Simulation summary

| Compound | Space group | Case | Functional | Remark | Energy of formation [eV per atom] | expt. |
|---|---|---|---|---|---|---|
| Cs2Al2P2S | C2/m | - | PET-OMAD-S (machine-learned potential) | - | -0.81 | - |
| Ti2NbIn | Fm-3m | - | r2SCAN+rVV10 | - | -0.17 | - |
| Ni2AuIn2 | P4/mbm | - | r2SCAN+rVV10 | - | -0.14 | - |
| PtSe2 (platinum diselenide) | R-3m | two-dimensional structure, 1-layer | PET-OMAD-S (machine-learned potential) | doubtful: it includes the strain energy of another functional's geometry | -0.37 | - |
| Mn2Fe3Ni2 | C2/m | - | SCAN+rVV10 | not the ground state; doubtful: it includes the strain energy of another functional's geometry | 0.28 | - |
| BaSrAg4Sn2S4Se4 | P2 | - | HSE06 | - | -0.84 | - |
| scheelite-type barium molybdate | I41/a | - | WC | doubtful: it includes the strain energy of another functional's geometry | -2.59 | formation enthalpy -1507.5 kJ/mol (298 K) |
| Mg2Co3O8 | C2/m | - | r2SCAN | - | -1.72 | - |